DFT results

low-density a-InGaZnO4 (ρ = 4.75 g/cm³), O atom (bonded to 2 In and 1 Ga; 3.55 Å from the defect) at interstitial H (charge -1; as a hydroxyl; nearest metals Ga at 2.3 Å, Zn at 2.5 Å, Ga at 2.7 Å, Ga at 2.8 Å and Zn at 3.0 Å); r2SCAN meta-GGA (remark: not checked against measurements; a learned potential made the glass; it may ionize in a larger cell; metals trap two of the electrons, and in HSE06 such forms are almost never as stable as charge +1; includes a lasting rearrangement of the glass; without the cell's charged background, about 0.2 eV higher per unit of positive charge; with the core hole its sign may differ); O 1s binding energy shift in the initial-state approximation, relative to the O mean in the pristine film 0.34 eV; O 1s BE shift (initial state only, same atom, defective minus pristine) -0.10 eV